Na₂BO₂(OH) (Pnma) by DFT (r2SCAN) => modulus of the boron nuclear quadrupole coupling e²Qq/h 2.55 MHz, position of the highest-frequency peak in the boron NQR spectrum 1.33 MHz
barium thulium molybdenum oxide (Ba₂TmMoO₆) (I4/mmm) by r2SCAN+U shifted to the HSE06 gap => ordinary refractive index at 589 nm 2.26, refractive index along the c axis at 589 nm 2.32
calcium gold fluoride (CaAu₂F₈) (P4/mcc) by DFT (r2SCAN) => ΔE_hull 0.0 meV atom⁻¹, cohesive energy of the solid 3.53 eV per atom, mass density 5.49 g/cc, formation energy E_f calculated with spin–orbit coupling (SOC) -2.096 eV per atom
intermetallic Ti₄NbRh₃ (P4/mmm) by DFT (r2SCAN) (remark: elastically unstable) => C11 197 GPa, C12 224 GPa, C13 132 GPa, C33 270 GPa, C44 61.9 GPa, C66 64.0 GPa
CaMgVO4F (C2/c) by DFT (r2SCAN) => energy offset between the first and second valence bands 0.00 eV
Cs₂Lu₇CCl₁₈ (R3̄) by r2SCAN+rVV10 => density of states at the Fermi energy 0.36 per eV per atom
SrNi3 (R-3m) by DFT (r2SCAN) => Sr 4d projected DOS at the Fermi level (states/eV per Sr atom) 0.14, Ni 3d projected DOS at the Fermi level (states/eV per Ni atom) 1.06
potassium cerium uranium selenide (K₂CeU₂Se₆) (C2/m) by r2SCAN+rVV10 => saturation magnetization 0.19 T